{"formula": "orthorhombic Hf2Ni8AgHg", "sg": "Pmn2_1", "case": "2 + 2 superlattice", "xc": "PET-OMat-S (machine-learned potential)", "V/N [Å3/atom]": 13.3}
{"formula": "tetragonal Sc3TiNiPt", "sg": "P4/mmm", "case": "1 + 1 superlattice", "xc": "TM", "remark": "doubtful", "density of states within about 0.4 eV of the Fermi energy [states/eV per atom]": 0.830, "maximum spin magnetic moment on a single atom [Bohr magnetons]": 0.824}
{"formula": "cubic PtGe2", "sg": "Fm-3m", "xc": "SCAN", "density of states within about 0.4 eV of the Fermi energy [states/eV per atom]": 0.387}
{"formula": "GeSi3", "sg": "I-42d", "xc": "SCAN", "V/N [Å3/atom]": 20.7}
{"formula": "monoclinic LaCuHgAu", "sg": "C2/m", "case": "2 + 2 superlattice", "xc": "GGA-PBEsol", "E_f [eV/atom]": -0.40}
{"formula": "tetragonal MoPdNi2Ge2", "sg": "P4mm", "xc": "HSE", "remark": "doubtful: the average over energy may be far from the value at the Fermi level itself, and can even change the other way", "density of states within about 0.4 eV of the Fermi energy [states/eV per atom]": 0.485}
{"formula": "Pd2Pt2CoNi", "sg": "P4mm", "case": "1 + 1 superlattice", "xc": "optB88-vdW+SOC", "magnetic moment per atom [μB/atom]": 0.64}
{"formula": "Os4Ga", "sg": "I4/m", "xc": "GGA-PBEsol", "V/N [Å3/atom]": 14.0}
{"formula": "hexagonal MnCrB4", "sg": "P6/mmm", "case": "2 + 2 superlattice", "xc": "HSE", "density of states within about 0.4 eV of the Fermi energy [states/eV per atom]": 0.151, "spin polarization near the Fermi level [%]": 24.56, "maximum spin magnetic moment on a single atom [Bohr magnetons]": 2.976}
{"formula": "Ti4Fe2IrRh", "sg": "P4/mmm", "case": "1 + 1 superlattice", "xc": "optPBE-vdW", "magnetic moment per atom [μB/atom]": 0.18}
{"formula": "orthorhombic Ba2Ca2Mg3Cd", "sg": "Fmmm", "case": "1 + 1 superlattice", "xc": "GGA-PBEsol", "E_f [eV/atom]": -0.10}
{"formula": "hexagonal MgCrN2", "sg": "P6_3/mmc", "xc": "r²SCAN", "V/N [Å3/atom]": 8.6}
{"formula": "trigonal Hf3Zr3Ge2N", "sg": "P31m", "case": "1 + 1 superlattice", "xc": "HSE", "E_f [eV/atom]": -0.52}
{"formula": "orthorhombic Cu4Ge2Se3S3", "sg": "Pmm2", "case": "1 + 1 superlattice", "xc": "TM", "remark": "doubtful: it includes the strain energy of another functional's geometry", "E_f [eV/atom]": -0.22}
{"formula": "Co4Pt2Cu3Ni3", "sg": "Pmc21", "case": "2 + 2 superlattice", "xc": "GGA-PBEsol", "V/N [Å3/atom]": 11.6}
{"formula": "SrGeN", "sg": "P4/nmm", "xc": "vdW-DF3-opt1", "density of states within about 0.4 eV of the Fermi energy [states/eV per atom]": 0.196}